Simulation summary

monoclinic zirconium dioxide, Y-La pair (Y_Zr–La_Zr), charge -1, spin 1/2, about C1 symmetry, nucleus: O with 3 Zr at 2.14 to 2.25 Å and 1 La at 2.42 Å, 4.44 Å from the atom with the most spin / HSE06 (remark: this charge is never the stable one) / principal ¹⁷O hyperfine value (smallest in size) -1.19 MHz / principal ¹⁷O hyperfine value (middle in size) -1.23 MHz / principal ¹⁷O hyperfine value (largest in size) -7.23 MHz / core-polarization part of the isotropic ¹⁷O hyperfine coupling 1.63 MHz